When a surface Cu atom (bonded to 9 Cu, and to Ge of the adsorbate; level with the adsorbate-free surface's top heavy atom; one of 3 alike) beside reacted GeCl2 (split into Ge (on Cu) and 2 × Cl (on Cu)) on bare Cu(111) slab (θ = 1.14 nm⁻²) is calculated with RPBE ΔSCF on r2SCAN+rVV10 geometries (remark: its lab check passed, but had no case like this; other products may be lower), the core-level Cu 2p3/2 binding energy (from the Fermi level, calibrated to one measured line) is 932.96 eV and the core-level Cu 2p3/2 binding-energy shift (relative to the substrate's own line) is 0.15 eV.